HSE06 hybrid DFT gives As5Cu4Y2 [#139] (uniaxial [110] strain of +1.6%) a calculated electronic band gap of 0.00 eV.

DFT (PBEsol) predicts that FeTi2Te4 [C2/m] (on the lattice of FeCr2Te4) has a calculated electronic band gap of 0.00 eV.

DFT-LDA gives C5H4N2O3S2 [#2] (-3.6% biaxial strain parallel to (001), zero out-of-plane strain) a calculated electronic band gap of 1.96 eV.

DFT (PBEsol) predicts that BiOS2Sb [#36] has a calculated electronic band gap of 0.80 eV.

rSCAN predicts that platinum monoboride [#139] (+5.4% shear deformation between [110] and [001]) has a calculated electronic band gap of 0.00 eV.

PBEsol+D3(BJ) gives monoclinic benzene (C6H6) [P21/c] (+1.5% biaxial strain in the (001) plane) a calculated electronic band gap of 4.30 eV.

SCAN+rVV10 predicts that BaMo2O4 [#141] has a calculated electronic band gap of 1.38 eV.

SCAN gives CuGePSe [#160] a calculated electronic band gap of 0.00 eV.

HSE06 hybrid DFT predicts that Ba4CaTe5 [R-3m] (-1.5% biaxial strain in the (0001) plane) has a calculated electronic band gap of 2.23 eV.

DFT (PBEsol) gives CaFeRaS6Sr [#216] a calculated electronic band gap of 0.00 eV.

r2SCAN meta-GGA gives Ge2O6Sn3Zn [#99] a calculated electronic band gap of 1.01 eV.

r²SCAN+rVV10 predicts that Sr2CaRhS6 [P21/c] has a calculated electronic band gap of 0.00 eV.

DFT (PBEsol) gives Al4MgO8Zn [#216] (pressure: 8 GPa) a calculated electronic band gap of 4.72 eV.

DD-r²SCANH gives CNNaO [#8] (cell parameters taken from AgNCO) a calculated electronic band gap of 8.57 eV.

DFT (PBEsol) gives Ga3AlPAs3 [P3m1] (+2% biaxial strain in the (10-10) plane, other dimensions held) a calculated electronic band gap of 0.56 eV.

r2SCAN meta-GGA predicts that Ge4HfPt4Zr2 [#71] (pressure: 8 GPa) has a calculated electronic band gap of 0.00 eV.

mBEEF gives Pb4GeSe3Te2 [R-3m] a calculated electronic band gap of 0.55 eV.

DFT (PBEsol) gives Zr4FeN2 [Cmcm] (no spin) a calculated electronic band gap of 0.00 eV.

HSE06 hybrid DFT gives Hf4MgN5 [#71] (cell parameters taken from MgTi4N5) a calculated electronic band gap of 0.00 eV.

BEEF-vdW predicts that Ba3CaGe2O9 [P-3m1] (on the lattice of Ba3CaSn2O9) has a calculated electronic band gap of 0.00 eV.

HSE06+D3 gives C2Cl4N3P [#63] a calculated electronic band gap of 4.95 eV.

DFT-LDA gives BiSc3Se2 [#71] a calculated electronic band gap of 0.00 eV.

MS1 gives Hf3C2 [P4/mbm] (on the lattice of Hf3B2) a calculated electronic band gap of 0.00 eV.

HSE06 hybrid DFT predicts that FeMo3 [#223] (cell parameters taken from V3Fe) has a calculated electronic band gap of 0.00 eV.

DFT-LDA predicts that Hf3S5Te [#156] (+3% shear deformation between [11-20] and [0001]) has a calculated electronic band gap of 0.00 eV.

WC gives La4MgZn2 [#166] a calculated electronic band gap of 0.00 eV.

HSE12 gives PbPt6Ta [#38] ((100) plane strained biaxially by +0.5%) a calculated electronic band gap of 0.00 eV.

HSE06 hybrid DFT predicts that Hf3NiRu2 [#123] has a calculated electronic band gap of 0.00 eV.

HSE06+D3(BJ) predicts that carbon ditelluride [#136] has a calculated electronic band gap of 0.84 eV.

r²SCAN+rVV10 gives SnPtSSe3 [P3m1] a calculated electronic band gap of 0.45 eV.

HSE06 hybrid DFT predicts that Al5Co2Cu2Ni [#2] has a calculated electronic band gap of 0.00 eV.

r²SCAN-L gives Y4GeBiSe2 [Imma] (at 1.5 GPa) a calculated electronic band gap of 0.00 eV.